Calculated properties

Crystal	Symmetry	Functional	Result
tetragonal Mg2LaSr	P4/mmm, tetragonal	DFT-r2SCAN	wavelength of the reflectance dip 450 nm; R at the reflectance dip 46 %
Tl2WI2Cl4	C2/m	r2SCAN+U+rVV10	number of electrons in occupied 3p states per Cl atom 5.4; centroid of the occupied Cl 3p PDOS (E_VBM = 0) -3.04 eV
trigonal CeCaRbBr6	P-31c, trigonal	r2SCAN+U	average Bader volume of Rb 30.8 Å³; average Bader volume of Ca 13.9 Å³; average Bader volume of Ce 21.2 Å³; average Bader volume of Br 45.4 Å³
monoclinic C7H6FNO	P21/c, monoclinic	r2SCAN+rVV10	rigidity modulus 5.5 GPa; tensile modulus 14.3 GPa; Poisson's ratio 0.31; theoretical density 1.50 g/cm^3; bulk modulus B 11.2 GPa; A^U 3.4